DFT results

formula  symmetry  case  method  remark  result  experimental value
W2Ta3  C2/m  -  HISS  -  calculated band gap 0.00 eV  -
LaAlGe  P6/mmm  on the lattice of LaGaGe  vdW-DF-C09  -  density of states within about 0.2 eV of the Fermi level 0.298 states/eV per atom  -
Al5Ni  P4/mmm  -  GGA-PBEsol  -  bulk modulus 100 GPa  -
3R-TaSe$_2$  R3m  -  TM  -  density of states within about 0.2 eV of the Fermi level 0.787 states/eV per atom; mean Fermi velocity 2.675 10⁵ m/s  -
Zn$_3$S$_2$Se  Cmc2$_1$  -  GGA-PBEsol  without LO-TO splitting  highest zone-center phonon frequency 327 cm⁻¹  -
TiO$_2$-II  -  +1.8% shear, axes [001] and [100]  HSE  -  calculated smallest direct gap 4.255 eV  unstrained TiO2 (anatase, I41/amd): smallest direct gap = 3.5 eV
MoGaO$_4$  Cmmm  -  DFT-LDA  -  formation energy -2.28 eV per atom  -
ZrNi$_2$Cu$_3$  P6/mmm  -  GGA-PBEsol  -  bulk modulus 176 GPa  -
In2ZrF6  C2/m  -1% uniaxial strain along [100]  HSE  -  calculated band gap 3.46 eV  -
LuVO4  Cmcm  -  r2SCAN+D3(BJ)-ATM  -  lowest optical phonon at the zone centre (negative if imaginary) 68.61 cm⁻¹; mean electronic relative permittivity 3.794; long-wavelength refractive index (mean over directions) 1.948  -
In$_2$ZrBr$_6$  P$\bar{3}$m1  -  r2SCAN+rVV10  doubtful  density 4.602 g/cm³  -
AlGaN$_2$  R3m  ε$_{biax}$ = +1.6% in the (0001) plane  PET-OMAD-S+D3(BJ) (machine-learned potential)  -  volume 11.0 Å³ per atom  -